compound  theory  remark  inter-sample SD of the (+1/-1) defect transition level from each charge state's minimum-energy site (non-hydride configurations excluded at q = -1) [eV]
interstitial H in amorphous In-Ga-Zn oxide (In:Ga:Zn = 3:1:1)  HISS  a learned potential made the glass; not checked against measurements  0.11
H interstitial in amorphous In-Ga-O (In:Ga = 2:1)  r2SCAN  a learned potential made the glass; not checked against measurements; the RPA puts such levels lower in energy  0.12
H interstitial in amorphous In-Ga-O (In:Ga = 1:1)  DD-PBE0  a learned potential made the glass; not checked against measurements  0.08